DFT results

1. Rb2Ce2Se5 (No. 64): r2SCAN+rVV10 avg. Bader vol. (Rb) 28.4 Å³, avg. Bader vol. (Ce) 19.2 Å³, avg. Bader vol. (Se) 34.0 Å³
2. SrPuGeO5 (No. 15): DFT-r2SCAN density-of-states mass of conduction electrons 8.1 m₀, 300 K effective density of conduction-band states NC 5.8e+20 cm⁻³, energy separation to the next conduction band of the same spin 0.16 eV, separation between the spin-up and spin-down conduction band minima 1.16 eV, mh 4.4 m₀, m*_DOS,h 5.2 m₀
3. MoOCl3 (P21/c): r2SCAN+U+rVV10 VB1–VB2 splitting in the spin channel of the VBM 0.13 eV
4. W2MoTe2Se2S2 (P3m1): r2SCAN+rVV10 5p orbital population per Te atom (occupied states) 4.1, centroid of the occupied Te 5p PDOS (E_VBM = 0) -3.44 eV, 4p orbital population per Se atom (occupied states) 4.2, centroid of the occupied Se 4p PDOS (E_VBM = 0) -3.89 eV, 3p orbital population per S atom (occupied states) 4.3, centroid of the occupied S 3p PDOS (E_VBM = 0) -4.70 eV